a-InZnO (In:Zn = 2:1), In atom (neighbours O at 2.01, 2.10, 2.11 and 2.15 Å; nearest metal In at 3.33 Å; 2.13 Å from the defect) at an O vacancy (charge +2; the missing O was bonded to 3 In; nearest metals In at 2.1 Å, In at 2.6 Å, In at 3.4 Å, In at 3.5 Å and In at 3.5 Å) | r2SCAN (remark: not checked against measurements; a learned potential made the glass; without the cell's charged background, about 0.2 eV higher per unit of positive charge; with the core hole its sign may differ) | initial-state contribution to the In 1s binding energy shift from the average over In atoms in the defect-free film 0.53 eV | defect-induced initial-state shift in the In 1s binding energy of the same atom 0.65 eV
amorphous In-Ga-Zn oxide (In:Ga:Zn = 5:1:3), In atom (bonded to 6 O; 2.51 Å from the defect) at interstitial H (charge +1; as a hydroxyl; nearest metals In at 2.3 Å, In at 2.5 Å, In at 2.6 Å, Ga at 2.6 Å and In at 3.2 Å) | r2SCAN (remark: not checked against measurements; a learned potential made the glass; without the cell's charged background, about 0.2 eV higher per unit of positive charge; with the core hole its sign may differ) | initial-state contribution to the In 1s binding energy shift from the average over In atoms in the defect-free film 0.48 eV | defect-induced initial-state shift in the In 1s binding energy of the same atom 0.43 eV
a-InGaO (In:Ga = 3:1), In atom (bonded to 5 O; 3.52 Å from the defect) at an O vacancy holding two H (charge +2; as one H on metal and a hydroxyl; the missing O was bonded to 3 In; nearest metals In at 1.8 Å, In at 2.2 Å, In at 2.3 Å, In at 3.7 Å and In at 3.7 Å) | r2SCAN (remark: not checked against measurements; a learned potential made the glass; without the cell's charged background, about 0.2 eV higher per unit of positive charge; with the core hole its sign may differ) | initial-state contribution to the In 1s binding energy shift from the average over In atoms in the defect-free film 0.05 eV | defect-induced initial-state shift in the In 1s binding energy of the same atom 0.27 eV
amorphous InGaZnO4 (cooled at 270 K/ps), In atom (with a share of the trapped electrons; neighbours O at 2.15, 2.22 and 2.33 Å; nearest metal Zn at 3.01 Å; 2.03 Å from the defect) at an O vacancy holding one H (charge -1; as H on metal; the missing O was bonded to 2 In and 1 Ga; nearest metals Zn at 1.7 Å, In at 2.0 Å, In at 2.5 Å, Zn at 3.0 Å and Ga at 3.5 Å) | r2SCAN (remark: not checked against measurements; a learned potential made the glass; it may ionize in a larger cell; metals trap two of the electrons, and in HSE06 such forms are almost never as stable as charge +1; without the cell's charged background, about 0.2 eV higher per unit of positive charge; with the core hole its sign may differ) | initial-state contribution to the In 1s binding energy shift from the average over In atoms in the defect-free film -0.03 eV | defect-induced initial-state shift in the In 1s binding energy of the same atom -0.60 eV
amorphous In-Zn oxide (In:Zn = 5:1), In atom (bonded to 6 O; 3.90 Å from the defect) at an O vacancy (charge +2; the missing O was bonded to 4 In and 1 Zn; nearest metals Zn at 2.2 Å, In at 2.5 Å, In at 2.6 Å, In at 2.7 Å and In at 2.8 Å) | r2SCAN (remark: not checked against measurements; a learned potential made the glass; without the cell's charged background, about 0.2 eV higher per unit of positive charge; with the core hole its sign may differ) | initial-state contribution to the In 1s binding energy shift from the average over In atoms in the defect-free film 0.34 eV | defect-induced initial-state shift in the In 1s binding energy of the same atom 0.20 eV
amorphous In-Ga-Zn-O (In:Ga:Zn = 3:1:1), In atom (bonded to 6 O; 2.83 Å from the defect) at interstitial H (charge +1; as a hydroxyl; nearest metals In at 2.4 Å, In at 2.8 Å, Zn at 2.8 Å, In at 2.8 Å and In at 2.9 Å) | r2SCAN (remark: not checked against measurements; a learned potential made the glass; without the cell's charged background, about 0.2 eV higher per unit of positive charge; with the core hole its sign may differ) | initial-state contribution to the In 1s binding energy shift from the average over In atoms in the defect-free film -0.48 eV | defect-induced initial-state shift in the In 1s binding energy of the same atom 0.05 eV
a-InZnO (In:Zn = 1:1), In atom (bonded to 6 O; to 5 O without the defect; 3.01 Å from the defect) at interstitial H (charge +1; as a hydroxyl; nearest metals In at 2.6 Å, Zn at 2.6 Å, In at 2.7 Å, In at 2.9 Å and In at 3.0 Å) | r2SCAN (remark: not checked against measurements; a learned potential made the glass; includes a lasting rearrangement of the glass; without the cell's charged background, about 0.2 eV higher per unit of positive charge; with the core hole its sign may differ) | initial-state contribution to the In 1s binding energy shift from the average over In atoms in the defect-free film 0.22 eV | defect-induced initial-state shift in the In 1s binding energy of the same atom -0.04 eV
amorphous In-Ga-Zn-O (In:Ga:Zn = 2:1:2), In atom (bonded to 5 O; 3.67 Å from the defect) at an O vacancy (charge +2; the missing O was bonded to 1 Ga and 3 Zn; nearest metals Ga at 1.8 Å, Zn at 2.0 Å, Zn at 2.2 Å, Zn at 2.7 Å and In at 3.6 Å) | r2SCAN (remark: not checked against measurements; a learned potential made the glass; without the cell's charged background, about 0.2 eV higher per unit of positive charge; with the core hole its sign may differ) | initial-state contribution to the In 1s binding energy shift from the average over In atoms in the defect-free film 0.51 eV | defect-induced initial-state shift in the In 1s binding energy of the same atom 0.21 eV